{"formula": "ligand-exchange intermediate for GaHF2(g) + BH3(g) → GaH2F(g) + BH2F(g)", "case": "S = 0, new bonds formed and old bonds not yet broken", "xc": "r2SCAN-D4//ωB97X-D3(BJ)", "remark": "not checked against measurements", "enthalpy at 298 K relative to the separated reactants [kJ/mol]": -112.1}
{"formula": "reaction Pt(acac)2(g) + 4 chd(g) → Pt(s) + 2 Hacac(g) + 4 C6H6(g) + 3 H2(g)", "case": "Hacac: acetylacetone (enol), acac: acetylacetonate, chd: 1,3-cyclohexadiene", "xc": "r2SCAN+rVV10//rev-vdW-DF2", "remark": "this method missed its lab check, putting depositions too far uphill", "electronic reaction energy [eV]": -2.21, "reaction free energy with each gas at 1 bar (200 °C) [eV]": -5.32, "reaction free energy with each gas at 1 bar (300 °C) [eV]": -5.83, "reaction free energy with each gas at 1 bar (400 °C) [eV]": -6.34}